DFT results

cubic HfK₂I₆ (space group Fm3̄m) was studied in r2SCAN+rVV10, where its formation energy equals -1.32 eV per atom.

Within DFT-r2SCAN, NaLi4Ba (space group P63mc) is found to have a formation energy of 0.01 eV per atom.

tetragonal InRh₆NdB₂ (space group P4/mmm) was studied in DFT-r2SCAN, where its formation energy equals -0.59 eV per atom.

tetragonal MnThSb₂ (space group P4/nmm) was studied in DFT-r2SCAN, where its formation energy equals -0.66 eV per atom.

Within DFT-r2SCAN, tetragonal CdBaSb₂ (space group I4/mmm) is found to have a formation energy of -0.76 eV per atom.

Within DFT-r2SCAN, orthorhombic Cr₂VC₂ (space group Cmcm) is found to have a formation energy of -0.17 eV per atom.

Ta2RuOs (space group I4/mmm) was studied in DFT-PBE, where its formation energy equals -0.29 eV per atom.

orthorhombic NiVScB₆ (space group Pmma) was studied in DFT-r2SCAN, where its formation energy equals -0.66 eV per atom.